Computed values

Formula, Case, Method, Remark, Result
pristine Ru(0001), "reaction [C4H9S]* + HfCp2Me2 → Me* + [C4H9S]Hf(C5H5)2Me (HfCp2Me2 = bis(cyclopentadienyl)dimethylhafnium) at a full inhibitor layer of butanethiol (bound by BuSH → C4H9S* + ½ H2; 5.7 per nm²), less one molecule per cell,, 1.57 nm² cell", rev-vdW-DF2//r²SCAN+rVV10, "not checked against measurements; a higher saddle may lie on the way; from a constrained structure, not a true saddle", transition-state energy relative to the separated reactants 2.62 eV; activation energy from the adsorbed state 3.23 eV
bare amorphous HfO2, "HfCl4 adsorbed on a full inhibitor layer of aniline (bound by aniline → C6H6N* + H*; 1.7 per nm²), 1.19 nm² cell", transition-state theory on HSE06-D3(BJ)//r²SCAN+rVV10, not checked against measurements; one patch of a glass that a learned potential made; with estimated vibrations, Arrhenius activation energy for molecular desorption (250 °C) 2.54 eV; log10 of the rate constant for non-dissociative desorption in s⁻¹ at 150 °C -13.2; log10 of the rate constant for non-dissociative desorption in s⁻¹ at 250 °C -7.4; log10 of the rate constant for non-dissociative desorption in s⁻¹ at 350 °C -3.5
bare TiN(100) slab, "reaction RuCpEt(CO)2 → Ru(C5H5)(CO)2* + Et* (RuCpEt(CO)2 = dicarbonyl(cyclopentadienyl)(ethyl)ruthenium) at a full inhibitor layer of acetylacetone (enol) (bound by Hacac → C5H7O2* + ½ H2; 3.4 per nm²), less one molecule per cell,, 1.78 nm² cell", r²SCAN+rVV10, not checked against measurements, "reaction energy with the products still adsorbed, referenced to the separated reactants -1.11 eV"
α-cristobalite SiO2(101) surface with 4.9 Si-H groups per nm², "reaction HfCp(NMe2)3 → Hf(C5H5)(NMe2)2* + NMe2* (opening one of the surface's Si-O bonds; HfCp(NMe2)3 = (cyclopentadienyl)tris(dimethylamido)hafnium), 1.63 nm² cell", rev-vdW-DF2//r²SCAN+rVV10, r2SCAN+rVV10 missed its lab check on barriers; a lower path may exist, activation energy from the adsorbed state 2.81 eV; transition-state energy relative to the separated reactants 2.25 eV
pristine Cu(111), "reaction [C5H4N]* + HfCp2Me2 → Me* + [C5H4N]Hf(C5H5)2Me* (HfCp2Me2 = bis(cyclopentadienyl)dimethylhafnium) at a full inhibitor layer of pyridine (bound by pyridine → C5H4N* + ½ H2; 4.7 per nm²), less one molecule per cell,, 1.48 nm² cell", r²SCAN+rVV10, not checked against measurements, "reaction energy with the products still adsorbed, referenced to the separated reactants 1.04 eV"
(2×1)-O/W(110) with 1/2 ML of O at 3-fold sites, "HfCl4 adsorbed on a full inhibitor layer of aniline (bound by aniline → C6H6N* + ½ H2; 3.5 per nm²), 1.70 nm² cell", optB88-vdW//r²SCAN+rVV10, not checked against measurements, molecular adsorption energy (negative if bound) -0.49 eV